Computed values

At the SevenNet-l3i5 (machine-learned potential) level, intermetallic Hf3Zr3CoBi2 [P-62m] shows a lowest ω_opt(Γ) (< 0 if imaginary) of 52.16 cm⁻¹.
According to r2SCAN, ScGa3C3 [P63/mmc] has a lowest ω_opt(Γ) (< 0 if imaginary) of 77.43 cm⁻¹.
At the PBEsol level, the strontium zinc oxide SrZn2O3 [Immm] shows a lowest ω_opt(Γ) (< 0 if imaginary) of 86.27 cm⁻¹, a mean clamped-ion dielectric constant of 4.639 and a static refractive index n(0) averaged over directions of 2.154.
At the HSE06 level, W3Nb3Pt2 [Pmm2] shows a lowest ω_opt(Γ) (< 0 if imaginary) of 60.45 cm⁻¹.